Task: estimate the DFT-r2SCAN result for an O atom (neighbours Ga at 1.80 Å (which has 4 O), Ga at 1.81 Å (4 O); 1.99 Å from the defect) at an O vacancy (charge 0; the missing O was bonded to 2 In and 1 Ga; nearest metals In at 1.7 Å, In at 1.7 Å, Ga at 2.6 Å, Ga at 3.1 Å and Ga at 3.3 Å) in amorphous In-Ga oxide (In:Ga = 2:1) (remark: not checked against measurements; a learned potential made the glass; it may ionize in a larger cell; with the core hole its sign may differ).
Answer: initial-state O 1s core-level shift (CLS) from the mean O binding energy in the defect-free film -0.64 eV and O 1s BE shift (initial state only, same atom, defective minus pristine) -0.77 eV

Task: estimate the r²SCAN+rVV10 result for polar orthorhombic (Pca21) HfO2 with La on 6.25% of the cation sites and Nb on 6.25% of the cation sites (stress-free, one quasi-random Hf28La2Nb2O64 cell).
Answer: ρ 9.965 g/cm^3 and effective frequency of the polar phonons 294 1/cm